Calculated properties

## Hf₂TiPt₉ (P3̄m1, trigonal), -1.5% biaxial strain in the (0001) plane
r2SCAN results
remark: without LO-TO splitting
highest phonon wavenumber at q = 0 (without LO–TO splitting): 200 cm^-1

## Ta2V2WMo (P4mm), on the lattice of Ta2V2WCr
PET-OMat-S (machine-learned potential) results
lowest Γ-point phonon frequency excluding acoustic modes (imaginary reported as negative): 55.22 cm^-1

## MgCdZn₂O₄ (P3m1, trigonal)
B3PW91 results
calculated smallest direct gap: 2.181 eV

## In₃Al₂SbAs₄ (R3m, rhombohedral)
PET-MAD-S 1.6 (machine-learned potential) results
volume per atom: 27.3 Å³ per atom

## Sr₉Te₂Se (C2/m, monoclinic)
MACE-MPA-0 (machine-learned potential) results
B0: 16 GPa

## ZrTi₂SSe₅ (Cm, monoclinic)
optB86b-vdW results
density of electronic states g(E) within roughly 0.4 eV on either side of the Fermi level: 0.323 states/eV per atom

## B₂CTe (I4̄2d, tetragonal)
SevenNet-l3i5 (machine-learned potential) results
remark: doubtful: it relaxed to a cell whose proportions differ from the given one's by over 8%
Hill shear modulus: 75.76 GPa
VRH Young's modulus: 203.0 GPa
C11: 334.3 GPa
C12: 141.5 GPa
C13: 178.4 GPa
C33: 247.3 GPa

## WAgGa (P4/nmm)
LDA results
formation energy per atom: 0.05 eV per atom

## PdNiTe4 (P2/m)
OFR2 results
remark: doubtful: it includes the strain energy of another functional's geometry
formation energy per atom: -0.31 eV per atom

## iridium pernitride (P2₁/c, monoclinic), -0.75% uniaxial strain along [100]
r2SCAN results
strain energy per atom: 1.203 meV per atom
uniaxial stress σ (positive in tension): -5.652 GPa

## Na₂SrI₄ (C2/m, monoclinic)
PET-OMat-S+D3(BJ) (machine-learned potential) results
lowest Γ-point phonon frequency excluding acoustic modes (imaginary reported as negative): 29.46 cm^-1

## SnZn4Se5 (Imm2), +1% biaxial strain in the (001) plane, other dimensions held
r2SCAN results
strain energy per atom: 1.776 meV per atom
mean biaxial stress (tension positive): 1.107 GPa